First-principles data

the reaction CHNH2* → CHNH* + H* on W(110)
functional: harmonic transition-state theory on r2SCAN+rVV10//rev-vdW-DF2
remark: the same calculation in rev-vdW-DF2 missed its lab check on barriers
log10 of the forward rate coefficient in s⁻¹ at 200 °C: 6.6
log10 of the forward rate coefficient in s⁻¹ at 300 °C: 7.8
log10 of the forward rate coefficient in s⁻¹ at 400 °C: 8.6
300 °C reverse rate constant per site at unit coverages, log10(k/s⁻¹): -5.6